oxygen vacancy with 2 incorporated hydrogen atoms near the interface of amorphous HfO₂ on amorphous InGa₃Zn₂O₈, distance from interface 1 into the amorphous InGa₃Zn₂O₈: 1.4 Å / DFT-HSE06 (remark: one site in one model; the passivant doesn't stay bonded at the defect) / M_tot (spin) for charge state +3: 1 Bohr magnetons / largest Hirshfeld atomic magnetic moment, on Ga, in charge state +3: 0.30 Bohr magnetons
AlN(0001) surface terminated by NH₂ on three quarters of the top Al and by NH₃ on the remaining quarter, reaction N-H* + Ru(acac)3 → N-Ru(acac)2* + Hacac (Ru(acac)3 = tris(acetylacetonato)ruthenium), in-plane cell area 1.00 nm², pressure of the gas 10 Pa / transition-state theory on HSE06-D3(BJ)//r2SCAN+rVV10 (remark: r2SCAN+rVV10 missed its lab check on sticking probabilities; a higher saddle may lie on the way; crowded by its periodic images; the polar slab has an unscreened field) / log10 of the net rate per site in s⁻¹ at 150 °C, ignoring competing reactions: -11.0 / log10 of the net rate per site in s⁻¹ at 250 °C, ignoring competing reactions: -9.8 / log10 of the net rate per site in s⁻¹ at 350 °C, ignoring competing reactions: -8.9 / log10 of the net rate per site in s⁻¹ at 450 °C, ignoring competing reactions: -8.3
Ca5 Ge6 Pd6 (Im-3m), r2SCAN lattice parameters and atomic positions / PBEsol + Boltzmann transport with a constant mean free path (remark: the same calculation in r2SCAN missed its lab check; the mean Hall coefficient's sign depends on the scattering that is assumed) / normal Hall coefficient at 295 K (low field, negative for n-type conduction): 3.82 ×10⁻¹⁰ m³/C
a 3-atom Ni cluster on a free monolayer of MoS2, with one top S in 16 missing, unreacted with the surface / r2SCAN+rVV10 (remark: this method missed its lab check) / energy of the heaped or upright form less the flat-lying form: 1.34 eV
amorphous HfO2 with 6.7 OH per nm², after replacing 6.7 OH per nm² by Cl, reaction OH(surface) + HCl(g) → Cl(surface) + H2O(g), 1.20 nm² cell / HSE06//r2SCAN+rVV10 (remark: not checked against measurements; a rebuilt layer, which a real surface needn't reach; one patch of a glass that a learned potential made) / coverage-averaged reaction energy, 0 → this coverage: -0.08 eV / mean energy of reaction for raising the coverage from 5.0 per nm² to this value: 0.44 eV
a-In–Ga–Zn–O with cation ratio In:Ga:Zn = 2:1:2, O atom (bonded to 2 In and 1 Zn; to 1 In and 3 Zn without the defect; 3.82 Å from the defect) at interstitial H (charge -1; as a hydroxyl; nearest metals Zn at 2.4 Å, In at 2.5 Å, Zn at 2.7 Å, Zn at 2.7 Å and In at 2.9 Å) / DFT-r2SCAN (remark: not checked against measurements; a learned potential made the glass; metals trap two of the electrons, and in HSE06 such forms are almost never as stable as charge +1; includes a lasting rearrangement of the glass; without the cell's charged background, about 0.2 eV higher per unit of positive charge; with the core hole its sign may differ) / initial-state O 1s core-level binding energy shift relative to the O average in the defect-free film: -0.84 eV / initial-state O 1s core-level binding energy shift relative to the same atom in the defect-free structure: -0.76 eV
amorphous TiO2 with 4.1 OH per nm², reaction OH* + EtOH → OEt* + H2O (EtOH = ethanol), 1.46 nm² cell, gas at 10 Pa / transition-state theory on HSE06-D3(BJ)//r2SCAN+rVV10 (remark: r2SCAN+rVV10 missed its lab check on sticking probabilities; a lower path may exist; one patch of a glass that a learned potential made; the saddle may be that of another motion) / log10 of the net rate per site in s⁻¹ at 150 °C, ignoring competing reactions: 2.3 / log10 of the net rate per site in s⁻¹ at 250 °C, ignoring competing reactions: 2.6 / log10 of the net rate per site in s⁻¹ at 350 °C, ignoring competing reactions: 2.8 / log10 of the net rate per site in s⁻¹ at 450 °C, ignoring competing reactions: 2.8
bare Ru(0001), reaction thiophene → C4H4S* (with its ring open), 1.01 nm² cell / r2SCAN+rVV10 / C–S separation at the saddle point for the bond that breaks: 1.97 angstrom / lower limit of the transition-state imaginary frequency: 230 1/cm / ZPE correction to the transition-state energy, relative to the separated reactants: -0.06 eV
a-In–Ga–Zn–O with cation ratio In:Ga:Zn = 5:1:3, In atom (with a share of the trapped electrons; neighbours O at 2.15, 2.15, 2.22 and 2.28 Å; nearest metal Ga at 2.67 Å; 2.69 Å from the defect) at interstitial H (charge -1; as a hydroxyl; nearest metals Ga at 2.4 Å, In at 2.4 Å, In at 2.7 Å, Ga at 2.9 Å and In at 2.9 Å) / DFT-r2SCAN (remark: such values missed their lab check, which had only other elements; a learned potential made the glass; the structure isn't a minimum in HSE06; metals trap two of the electrons, and in HSE06 such forms are almost never as stable as charge +1; includes a lasting rearrangement of the glass) / QCC C_Q for In-115: -292 MHz / EFG tensor asymmetry: 0.58
an adlayer of atomic O on Si-terminated C49-TiSi2(021) (axes a < c < b), 1.36 nm² cell / optB88-vdW//rev-vdW-DF2 (remark: not checked against measurements) / average formation energy per adsorbate at a coverage of 0.7 nm⁻², relative to gas-phase O₂: -3.84 eV / average formation energy per adsorbate at a coverage of 2.2 nm⁻², relative to gas-phase O₂: -3.81 eV / average formation energy per adsorbate at a coverage of 3.7 nm⁻², relative to gas-phase O₂: -3.79 eV
PhSH adsorbed on bare W(110), associative (non-dissociative) adsorption at 0.88 nm⁻² / vdW-DF2 (remark: at best metastable, as a reacted form is lower in r2SCAN+rVV10) / minimum C-W distance between adsorbate C and surface W: 2.35 angstrom
dissociation of adsorbed HN(CH₃)₂ into N(CH₃)₂* and H* on Al-terminated θ-CuAl₂(001) / rev-vdW-DF2 (remark: this method missed its lab check) / activation energy (E_a) relative to the adsorbed reactant state: 0.90 eV / transition-state level on the energy profile, with the gas-phase reactant as zero: -0.32 eV
Co substituting for Si at the Σ3 (112)[1-10] symmetric tilt grain boundary in fluorite CoSi2, 2.89 solute atoms/nm² / LDA + Landauer transport (remark: the same calculation in r2SCAN missed its lab check on pure metals' clean boundaries; what a magnetic solute adds depends strongly on the functional; the functionals differ on the solute's moment; may not be converged; its magnetic state is unsure) / spin-resolved specific resistance (spin up): 4.07 fΩ m² / spin-down areal resistance: 4.07 fΩ m²
antiparallel bilayer of HfSe2 on GaSe with its upper layer shifted 7/12 of the cell's long diagonal from AbbA AcB stacking, sites lettered from the bottom, anions in capitals, strained to a common lattice, AbbA BaC is at 1/3 / r2SCAN+rVV10 (remark: not checked against measurements) / sliding energy relative to the AbbA BaC registry: -1.67 meV per unit cell / distance from the top atomic plane of the lower layer to the bottom atomic plane of the upper layer: 3.259 angstrom / potential step (top vacuum minus bottom vacuum): -48.6 mV
Hf-doped BaTiO₃ perovskite (2 Hf replacing Ti per 8 f.u.), monoclinic Cm, one special quasirandom structure, stress-free, pseudocubic axes a ≤ b ≤ c / r2SCAN+rVV10 (remark: this method missed its lab check; the cell is polar, so this may be a frozen ferroelectric's response) / polar soft-mode frequency ω_SM along a: 207 1/cm / soft TO mode frequency for E ∥ b: 207 1/cm / soft phonon frequency for polarization along c: 166 1/cm / relative weight of the soft mode in the phonon part of the permittivity (E ∥ a): 0.33 / Δε_soft/ε_ion along b: 0.33 / soft-mode fraction of the ionic dielectric constant along c: 0.31
gas-phase reaction Rh(allyl)(C2H4)2 + H2 → RhH(C2H4)2 + propene / transition-state theory on r2SCAN-D4//PBE0-D3(BJ) (remark: not checked against measurements; the saddle lies below the separated products; oxidative addition wasn't searched) / log10 of the reaction frequency per molecule (s⁻¹) in 100 Pa of co-reactant at 200 °C: -0.6 / log10 of the reaction frequency per molecule (s⁻¹) in 100 Pa of co-reactant at 300 °C: 0.1 / log10 of the reaction frequency per molecule (s⁻¹) in 100 Pa of co-reactant at 400 °C: 0.6